{"formula": "monoclinic LiYO₂", "xc": "r2SCAN shifted to the HSE06 gap", "nb(589 nm)": 1.83, "n(589 nm) at 43° from the a axis": 1.83, "refractive index n for 589 nm light polarised at 14° to the c axis": 1.86}
{"formula": "Rb₃KTl₂H₆", "sg": "P3̄m1", "xc": "r2SCAN shifted to the HSE06 gap", "index of refraction at 589 nm for light polarized perpendicular to the c-axis": 2.21, "refractive index along the c axis at 589 nm": 2.23}
{"formula": "LTT Pr₂NiO₄", "xc": "r2SCAN+U shifted to the HSE06 gap", "index of refraction at 589 nm for light polarized perpendicular to the c-axis": 2.15, "refractive index along the c axis at 589 nm": 2.23}
{"formula": "Ba2UOsO8", "sg": "P-1", "xc": "r2SCAN shifted to the HSE06 gap", "n(589 nm) at 20° from the a axis": 1.91, "n(589 nm) at 37° from the b axis": 2.28, "refractive index n for 589 nm light polarised at 41° to the c axis": 2.32}
{"formula": "Ac₂NiCoO₆", "sg": "R3̄", "xc": "r2SCAN+U shifted to the HSE06 gap", "index of refraction at 589 nm for light polarized perpendicular to the c-axis": 2.83, "refractive index along the c axis at 589 nm": 2.82}
{"formula": "P₂O₃ (phosphorus trioxide)", "sg": "P2₁/c", "xc": "r2SCAN+rVV10 shifted to the HSE06 gap", "n(589 nm) nearly ⊥ ab": 1.77, "nb(589 nm)": 1.87, "n(589 nm) at 6° from the a axis": 1.91}
{"formula": "GeO2", "sg": "C2", "experimental value": "GeO2 (α-quartz type, P3121): refractive index = 1.695 (in the basal plane)", "xc": "r2SCAN shifted to the HSE06 gap", "n(589 nm) at 37° from the a axis": 1.59, "nb(589 nm)": 1.61, "refractive index n for 589 nm light polarised at 41° to the c axis": 1.61}
{"formula": "BiScO₄", "sg": "P2/c", "xc": "r2SCAN shifted to the HSE06 gap", "refractive index n for 589 nm light polarised at 37° to the c axis": 2.27, "nb(589 nm)": 2.33, "n(589 nm) at 38° from the a axis": 2.41}
{"formula": "Mn3Cr2V(PO4)6", "sg": "P1", "xc": "r2SCAN+U shifted to the HSE06 gap", "refractive index n for 589 nm light polarised at 42° to the c axis": 1.93, "n(589 nm) at 21° from the b axis": 2.00, "n(589 nm) at 44° from the a axis": 2.07}
{"formula": "RbGeBrF₂", "sg": "P2₁/m", "xc": "r2SCAN+rVV10 shifted to the HSE06 gap", "n(589 nm) nearly ⊥ ab": 1.63, "nb(589 nm)": 1.68, "n(589 nm) at 5° from the a axis": 1.99}
{"formula": "Li2NiNpO6", "sg": "P1", "xc": "r2SCAN+U shifted to the HSE06 gap", "index of refraction at 589 nm for light polarized almost perpendicular to the ac-plane": 2.65, "refractive index n for 589 nm light polarised at 33° to the c axis": 3.47, "n(589 nm) at 32° from the a axis": 3.60}
{"formula": "K₂Co₂PdO₆", "sg": "C2/m", "xc": "r2SCAN+U shifted to the HSE06 gap", "index of refraction at 589 nm for light polarized perpendicular to the ab-plane": 2.09, "nb(589 nm)": 2.48, "RI at 589 nm (along a)": 2.48}
{"formula": "SrCa2MnBr8", "sg": "P2/m", "xc": "r2SCAN+U+rVV10 shifted to the HSE06 gap", "n(589 nm) at 24° from the a axis": 1.83, "refractive index n for 589 nm light polarised at 23° to the c axis": 1.83, "nb(589 nm)": 1.85}
{"formula": "C₃₂H₂₂CuN₈O₄S₄", "sg": "P1", "xc": "r2SCAN+rVV10 shifted to the HSE06 gap", "refractive index along a* (λ = 589 nm)": 1.76, "n(589 nm) nearly ⊥ ab": 2.12, "n(589 nm) at 8° from the b axis": 2.29}
{"formula": "CaGa₂Te₄", "sg": "Cccm", "xc": "r2SCAN+rVV10 shifted to the HSE06 gap", "RI at 589 nm (along a)": 3.84, "nb(589 nm)": 3.41, "refractive index along the c axis at 589 nm": 3.43}
{"formula": "ReF₇ (rhenium heptafluoride)", "sg": "P1̄", "xc": "r2SCAN+rVV10 shifted to the HSE06 gap", "n(589 nm) at 25° from the a axis": 1.77, "refractive index n for 589 nm light polarised at 31° to the c axis": 1.81, "n(589 nm) at 25° from the b axis": 1.82}
{"formula": "CsSrCuF₆", "sg": "Imma", "xc": "r2SCAN shifted to the HSE06 gap", "RI at 589 nm (along a)": 1.65, "nb(589 nm)": 1.58, "refractive index along the c axis at 589 nm": 1.59}
{"formula": "Na₂U₂O₅F₂", "sg": "I4/mmm", "xc": "r2SCAN+U shifted to the HSE06 gap", "index of refraction at 589 nm for light polarized perpendicular to the c-axis": 1.89, "refractive index along the c axis at 589 nm": 1.78}
{"formula": "ThP₂S₆", "sg": "P4₂/m", "xc": "r2SCAN+rVV10 shifted to the HSE06 gap", "index of refraction at 589 nm for light polarized perpendicular to the c-axis": 2.35, "refractive index along the c axis at 589 nm": 2.52}
{"formula": "Cs₂Ce₂ZrSe₆", "sg": "C2/m", "xc": "r2SCAN+rVV10 shifted to the HSE06 gap", "index of refraction at 589 nm for light polarized perpendicular to the ab-plane": 2.10, "RI at 589 nm (along a)": 2.26, "nb(589 nm)": 2.27}
{"formula": "Ag₂₅Bi₃O₁₈", "sg": "P3̄", "xc": "r2SCAN shifted to the HSE06 gap", "index of refraction at 589 nm for light polarized perpendicular to the c-axis": 2.60, "refractive index along the c axis at 589 nm": 2.84}
{"formula": "SrLaCuSe3", "sg": "Cmcm", "xc": "r2SCAN+rVV10 shifted to the HSE06 gap", "RI at 589 nm (along a)": 2.78, "nb(589 nm)": 2.71, "refractive index along the c axis at 589 nm": 2.79}
{"formula": "K₂ZnCl₂F₂", "sg": "I4/mmm", "xc": "r2SCAN shifted to the HSE06 gap", "index of refraction at 589 nm for light polarized perpendicular to the c-axis": 1.59, "refractive index along the c axis at 589 nm": 1.65}
{"formula": "Sr₃BiGaO₆", "sg": "P2₁/c", "xc": "r2SCAN shifted to the HSE06 gap", "refractive index n for 589 nm light polarised at 20° to the c axis": 2.04, "nb(589 nm)": 2.05, "n(589 nm) at 24° from the a axis": 2.07}